According to HSE06, orthorhombic Na2PtS2 in Immm, orthorhombic (ε_[010] = +1.6%, uniaxial) has a computed band gap of 1.82 eV.
At the MACE-MPA-0 (machine-learned potential) level, monoclinic Sr2AuAsO6 in C2/m, monoclinic shows a volume of 13.8 Å³/atom.
According to r2SCAN, cubic NbAu2Zn in Fm-3m, cubic (in the NbRh2Zn lattice) has a density of states within about 0.2 eV of the Fermi level of 0.493 states/eV per atom and a mean Fermi velocity of 5.017 10⁵ m/s.
At the r2SCAN level, orthorhombic Ba3SiF2 in Immm, orthorhombic shows a density of states within about 0.2 eV of the Fermi level of 0.274 states/eV per atom.